Simulation summary

ZrNi4Si3 [P4/mmm, #123] was studied in DFT (r2SCAN), where its dissimilarity of the filled nickel d states to those of palladium equals 0.40 eV.
HfNi4As2 [P42/mnm, #136] was studied in DFT (r2SCAN), where its dissimilarity of the filled nickel d states to those of palladium equals 0.46 eV.